Within the RPA on two polymorphs, CsH [Cmcm] is found to have a random-phase approximation (RPA) correction to the energy with respect to the initial structure of 0.0 meV per atom and a RPA energy relative to the starting structure of 0.0 meV per atom.